Computed values

Formula, Space group, Case, Theory, Remark, Result
Cr2SnTeO8, Cmmm, "(010) surface, ending in 2 O over Cr2SnTeO4, from the bulk band edges", HSE06, -, ionization energy 7.99 eV
tetragonal ordered BeSn0.5Ge0.5As2, "I-4, tetragonal", "Sb on the Ge site (SbGe), under the most favorable growth conditions for the defect", r2SCAN with HSE06 band edges, -, formation energy at the VBM for charge state +1 0.18 eV; formation energy at the VBM for charge state 0 1.17 eV
monoclinic Ti6C3N2, "C2/m, monoclinic", "(001) face, outermost layer a half-occupied layer of N, subsurface 3 Ti", r2SCAN, -, work function Φ 4.50 eV
monoclinic Ba2LaTaO6, "C2/m, monoclinic", Ba-on-La antisite defect (BaLa), r2SCAN with HSE06 band edges, -, "zero-phonon line energy E_ZPL for capture of an electron by the defect with charge 0 4.10 eV; relaxation energy for electron capture in charge state 0 1.41 eV; mean phonon energy Eph for capture of an electron by the 0 charge state 50 meV; classical barrier for nonradiative electron capture in the 0 charge state 1.27 eV; free-to-bound emission peak (radiative electron capture, initial q = 0) 2.68 eV; PL FWHM (300 K, electron capture, initial charge 0) 0.72 eV"
monoclinic Gd3ONSe2, "C2/m, monoclinic", "(20-1) face, outermost layer O, subsurface Gd", r2SCAN, -, occupied surface-state level above the bulk VBM 0.16 eV; mean of the two principal surface stresses (tension positive) 1.6 N/m
monoclinic CaH2P2O7, "C2/c, monoclinic", O self-interstitial (O_i), DD-RSH-CAM, -, trap level Et − Ev (2-/1-) 5.07 eV; trap depth Ec − Et (2-/1-) 5.62 eV
BiZn2VO6, P-1, "Li on Zn's site, site 2i at 0.28 0.39 0.67", DD-RSH-CAM, -, trap level Et − Ev (0/1+) 1.11 eV; donor ionization energy (0/1+) 4.06 eV; acceptor ionization energy (1-/0) 1.79 eV; trap depth Ec − Et (1-/0) 3.39 eV
BaMn2F6, P-31m, "(10-11) surface, ending in F over F and Mn", r2SCAN+U, -, occupied surface-state level above the bulk VBM 0.19 eV; mean of the two principal surface stresses (tension positive) 0.6 N/m
rhombohedral Pu2SeCl2, "R-3m, rhombohedral", -, r2SCAN+rVV10, -, E_exf 15.1 meV/Å^2; exfoliation energy per atom 41 meV per atom; monolayer density of states at the Fermi level 0.62 per eV per atom; monolayer WF 4.33 eV; monolayer thickness excluding van der Waals radii 6.95 angstrom
rock-salt VN, -, "(311) face, outermost layer a half-occupied layer of N, subsurface V", r2SCAN, -, outward displacement of the outermost N atoms relative to the slab centre -0.17 angstrom
orthorhombic AuInS2, "Ibam, orthorhombic", -, r2SCAN+rVV10, -, E_exf 23.0 meV/Å^2; exfoliation energy per atom 124 meV per atom; ionization potential of the 2D sheet 6.33 eV; monolayer electron affinity χ 3.34 eV
ScHfN2, R-3m, -, r2SCAN, -, N(EF) with SOC 0.22 per eV per atom; cohesion energy calculated with SO coupling 7.01 eV atom⁻¹
triclinic ordered SnSe1.5S0.5, "P-1, triclinic", "(-111) face, outermost layer 2 Se, subsurface 2 Sn", r2SCAN+rVV10, -, mean of the two principal surface stresses (tension positive) 0.5 N/m
Ba3Sr3As2P4, P-62m, "(11-20) surface, ending in Sr over 2 Sr, from the bulk band edges", r2SCAN+rVV10, "The ionisation energy lies outside the usual range, so it may be wrong", ionization energy 1.95 eV
orthorhombic CaMoO3, "Pnma, orthorhombic", "(001) face, outermost layer 2 O, subsurface O", r2SCAN, -, outward displacement of the outermost O atoms relative to the slab centre -0.19 angstrom
romarchite (SnO), -, In on the Sn site next to In on the Sn site (InSn–InSn), HSE06, shallow levels aren't counted, most positive stable charge state 0 e; lowest stable charge state -2 e
orthorhombic La2NiCuGe4, "Amm2, orthorhombic", "(113) face, outermost layer Cu, subsurface Ge and, on the other side, outermost layer Ni, subsurface Ge", r2SCAN, -, γ_avg 1.05 J m⁻²; mean direction-averaged surface stress (tensile positive) 1.2 N/m
half-Heusler TaRhSn, -, "(331) face, outermost layer Ta, subsurface Rh, from the bulk band edges", r2SCAN, -, E_vac − E_CBM 3.39 eV
tetragonal Ta4VMn5, "P4/mmm, tetragonal", "(100) face, outermost layer 5 Mn, subsurface Ta4V", r2SCAN, -, work function Φ 3.60 eV
tetragonal Bi2NiO6, "P42/mnm, tetragonal", "(110) face, outermost layer O, subsurface 2 O", r2SCAN, -, γ_surf 0.81 J m⁻²
cubic Y2MgSe4, "Fd-3m, cubic", Se self-interstitial (Se_i), r2SCAN+rVV10 with HSE06 band edges, -, trap level Et − Ev (1+/2+) 0.06 eV; trap depth Ec − Et (1+/2+) 2.11 eV; trap level Et − Ev (0/1+) 0.47 eV; donor ionization energy (0/1+) 1.70 eV
double perovskite Sr2DyRuO6, -, "(010) face, outermost layer O, subsurface O and Sr", r2SCAN, 4f levels left out, occupied surface-state level above the bulk VBM 0.24 eV; mean of the two principal surface stresses (tension positive) 0.4 N/m
chalcopyrite ZnSiAs2, "I-42d, tetragonal", electron trapped by its own lattice distortion, r2SCAN, no self-trapped carrier was found, EST 0.00 eV
Ba3P2Se8, P21/c, "As on Se's site, site 4e at 0.12 0.55 0.15", HSE06, further charges may be stable, trap level Et − Ev (1+/2+) 0.09 eV; trap depth Ec − Et (1+/2+) 1.95 eV; trap level Et − Ev (1-/1+) 0.90 eV; trap depth Ec − Et (1-/1+) 1.14 eV